Simulation summary

Crystal & Theory & Remark & Result \\
\hline
junction between Ba0.5Pb0.5Zr0.25Ti0.75O3 and Sr0.5Ca0.5Sn0.75Ge0.25O3, strained to SrTiO3 (001) & a dielectric-dependent hybrid + SOC & this method failed a lab check: barrier for electrons & conduction band offset (Sr0.5Ca0.5Sn0.75Ge0.25O3 relative to Ba0.5Pb0.5Zr0.25Ti0.75O3) 0.586 eV \\
SnS/MoTe2 vdW heterojunction & r²SCAN+rVV10 with HSE06 band edges & - & conduction band offset (SnS relative to MoTe2) 0.741 eV \\
cubic Bi4Si3O12(110) covered by cubic PbSe(110) & r²SCAN+rVV10 with HSE06 band edges & - & valence band offset (PbSe relative to Bi4Si3O12) 2.67 eV \\
crystalline Nb3Ni on amorphous HfSiO4 with 7 O/nm² between them & r²SCAN & a learned potential made the glass; this method failed its lab check & effective gate work function φm,eff 4.146 eV \\